{"formula": "monoclinic HfO2", "sg": "P21/c", "case": "Si on Hf's site, charge -1, spin 1/2, about C1 symmetry, nucleus: O with 3 Hf at 2.07 to 2.13 Å, 2.76 Å from the atom with the most spin", "xc": "r2SCAN on HSE06 geometries", "remark": "in a test radical the isotropic part was over 25% off the all-electron value", "isotropic ¹⁷O hyperfine coupling a [MHz]": -48.8, "axial ¹⁷O hyperfine coupling b (A∥ = a + 2b) [MHz]": -4.72}